First-principles data

Crystal & Symmetry & Case & Theory & Remark & Result & experiment \\
\hline
MgBeO2 & P3m1 & - & DFT-PBEsol & doubtful: it includes the strain energy of another functional's geometry & heat of formation -2.53 eV atom⁻¹ & - \\
ordered W0.5Mo0.5S3 & P4/mmm & - & DFT-PBE & - & heat of formation 0.00 eV atom⁻¹ & - \\
AgAu & R-3m & - & PET-OMAD-S (machine-learned potential) & - & heat of formation -0.04 eV atom⁻¹ & Ag0.5Au0.5 (alloy, Fm-3m): formation enthalpy = -0.95 kcal/mol, or -0.0412 eV/atom (solid solution) \\
GaCu2ScO4 & P-3m1 & -3% isotropic strain within the (0001) plane & MACE-MPA-0 (machine-learned potential) & without LO-TO splitting & highest Γ-point phonon frequency 688 cm-1 & - \\
ordered Al0.5Ga0.5N & P4/mmm & uniaxially strained by +1% along [110], zero transverse strain & HSE06@PBE & - & calculated E_g^dir 3.260 eV & - \\
Ti2AlKO6 & P4/mmm & - & DFT-PBE & - & heat of formation -2.27 eV atom⁻¹ & - \\
Co5Fe3 & Pm & - & MACE-MPA-0 (machine-learned potential) & doubtful & VRH shear modulus G 65.75 GPa; E_VRH 177.8 GPa; Poisson's ratio (Hill) 0.352; isotropic aggregate V_P 5.870 km/s; transverse wave speed c_T in a polycrystalline solid 2.806 km/s; θ_D from the mean sound velocity 416.4 K & - \\
ordered WGe0.5Si1.5 & Amm2 & -1.5% isotropic strain within the (100) plane & DFT-PBE & - & N(E) within ~0.2 eV of E_F 0.109 states/eV per atom; E(ε) − E(0) 10.77 meV per atom; mean in-plane stress σ_∥ (positive = tensile) -8.620 GPa & - \\
monoclinic CoSb2 & P21/c & +1.2% [100] uniaxial strain & DFT (LDA) & - & N(E) within ~0.4 eV of E_F 0.278 states/eV per atom & - \\
Al7Sn & P4/mmm & - & DFT-PBEsol & - & lowest ω_opt(Γ) (< 0 if imaginary) 82.79 cm-1 & - \\
NbPBr & P-6m2 & - & vdW-DF-cx & - & average volume per atom 19.7 Å³/atom & - \\
BaFCl & P4/nmm & - & DFT (LDA) & - & calculated electronic band gap 5.10 eV & - \\